The reaction O(surface) + H2S(g) → S(surface) + H2O(g) on initially bare rutile TiO2(110), after replacing 0.9 O per nm² by S (1.15 nm² cell) was studied in r2SCAN+rVV10 (remark: not checked against measurements; sensitive to the slab's thickness), where its mean reaction energy (from zero up to this coverage) equals 0.69 eV.

The reaction NH2(surface) + HCl(g) → Cl(surface) + NH3(g) on GaN (10-10) slab with every top Ga bonded to one NH2 and every top N to one H, after swapping 1.0 NH2/nm² for Cl (0.99 nm^2 surface supercell) was studied in r2SCAN+rVV10 (remark: not checked against measurements), where its mean reaction energy (from zero up to this coverage) equals -1.15 eV.

Within HSE06//r2SCAN+rVV10, the reaction 1/2 S2(g) → S(surface) on initially bare 4H-SiC(11-20) slab + 0.9 S nm⁻² (1.07 nm^2 surface supercell) (remark: r2SCAN+rVV10 missed its lab check on metals) is found to have a mean reaction energy (from zero up to this coverage) of -1.96 eV.

The reaction H(g) → H(surface) on H-passivated Ge(110) slab, one H per top Ge atom, with 4.4 H per square nanometre adsorbed on it (1.36 nm^2 surface supercell) was studied in rev-vdW-DF2//r2SCAN+rVV10 (remark: r2SCAN+rVV10 missed its lab check on metals; a rebuilt layer, which a real surface needn't reach), where its mean reaction energy (from zero up to this coverage) equals -2.23 eV.

The reaction 1/2 N2(g) → N(surface) on initially bare Rh(111), after adsorbing 12.1 N per nm² (0.75 nm² cell) was studied in RPBE//r2SCAN+rVV10 (remark: r2SCAN+rVV10 missed its lab check; a rebuilt layer, which a real surface needn't reach; r2SCAN+rVV10's magnetism here may be an artefact), where its mean reaction energy (from zero up to this coverage) equals 0.79 eV and its mean reaction energy (from 8.0 per nm² up to this coverage) equals 1.48 eV.

The reaction F(g) → F(surface) on F-passivated Si(111) slab, one F per top Si atom, with 3.5 F per square nanometre adsorbed on it (1.15 nm^2 surface supercell) was studied in HSE06//r2SCAN+rVV10 (remark: r2SCAN+rVV10 missed its lab check on metals; a rebuilt layer, which a real surface needn't reach), where its mean reaction energy (from zero up to this coverage) equals -4.42 eV.

The reaction O(surface) + 2 HBr(g) → 2 Br(surface) + H2O(g) on initially bare (1-102) surface of α-Al2O3 after O → 2 Br exchange at 1.6 O sites per nm² (1.22 nm^2 surface supercell) was studied in rev-vdW-DF2//r2SCAN+rVV10 (remark: not checked against measurements; a rebuilt layer, which a real surface needn't reach), where its mean reaction energy (from zero up to this coverage) equals -1.21 eV and its mean reaction energy (from 0.8 per nm² up to this coverage) equals -1.43 eV.

Within rev-vdW-DF2//r2SCAN+rVV10, the reaction H(g) → H(surface) on H adsorbed on clean Ru(10-10), coverage 1.1 nm⁻² (0.92 nm^2 surface supercell) (remark: r2SCAN+rVV10 missed its lab check; r2SCAN+rVV10's magnetism here may be an artefact) is found to have a mean reaction energy (from zero up to this coverage) of -2.98 eV.

Within r2SCAN+rVV10, the reaction O(surface) + 2 HF(g) → 2 F(surface) + H2O(g) on initially bare rutile SnO2(110), after replacing 1.6 O per nm² by 2 F each (1.29 nm² cell) (remark: not checked against measurements; sensitive to the slab's thickness) is found to have a mean reaction energy (from zero up to this coverage) of -2.24 eV and a mean reaction energy (from 0.8 per nm² up to this coverage) of -2.30 eV.

Within rev-vdW-DF2//r2SCAN+rVV10, the reaction HBr(g) → HBr(surface, split or whole) on SrO-terminated tetragonal SrTiO3(001), initially clean, with 7.4 HBr nm⁻² adsorbed (1.21 nm^2 surface supercell) (remark: not checked against measurements; a rebuilt layer, which a real surface needn't reach) is found to have a mean reaction energy (from zero up to this coverage) of -1.83 eV and a mean reaction energy (from 5.0 per nm² up to this coverage) of -1.36 eV.

Within r2SCAN+rVV10, the reaction O(surface) + F2(g) → 2 F(surface) + 1/2 O2(g) on restructured fluorinated (10-10)-oriented wurtzite ZnO surface with F, after exchanging 4.5 × 10¹⁴ O atoms/cm² for 2 F apiece (1.34 nm^2 surface supercell) (remark: not checked against measurements; a rebuilt layer, which a real surface needn't reach) is found to have a mean reaction energy (from zero up to this coverage) of -4.44 eV.

The reaction HBr(g) → Br(surface) + 1/2 H2(g) on Br adsorbed on clean Al(100), coverage 9.4 nm⁻² (1.27 nm^2 surface supercell) was studied in RPBE//r2SCAN+rVV10 (remark: r2SCAN+rVV10 missed its lab check; a rebuilt layer, which a real surface needn't reach), where its mean reaction energy (from zero up to this coverage) equals -1.03 eV.

The reaction HF(g) → F(surface) + 1/2 H2(g) on initially bare ZrN(100), after adsorbing 4.8 F per nm² (0.84 nm² cell) was studied in rev-vdW-DF2//r2SCAN+rVV10 (remark: not checked against measurements), where its mean reaction energy (from zero up to this coverage) equals -2.10 eV.

Within RPBE//r2SCAN+rVV10, the reaction H(g) → H(surface) on H-adsorbed GaAs(110) (θ = 5.9 H/nm², initially adsorbate-free surface) (1.35 nm^2 surface supercell) (remark: r2SCAN+rVV10 missed its lab check on metals) is found to have a mean reaction energy (from zero up to this coverage) of -2.25 eV.

Within r2SCAN+rVV10, the reaction HF(g) → HF(surface, split or whole) on fluorinated monoclinic HfO2(001) carrying 7.6 μ-F per nm², after 1.9 HF per nm² have adsorbed (1.05 nm^2 surface supercell) (remark: not checked against measurements; the starting surface has a lower form) is found to have a mean reaction energy (from zero up to this coverage) of -1.79 eV and a mean reaction energy (from 0.9 per nm² up to this coverage) of -1.91 eV.

Within RPBE//r2SCAN+rVV10, the reaction 1/2 O2(g) → O(surface) on initially bare CoSi2(111), ending in a Si-Co-Si trilayer, after adsorbing 12.8 O per nm² (1.10 nm² cell) (remark: not checked against measurements; a rebuilt layer, which a real surface needn't reach) is found to have a mean reaction energy (from zero up to this coverage) of -3.52 eV and a mean reaction energy (from 8.2 per nm² up to this coverage) of -4.06 eV.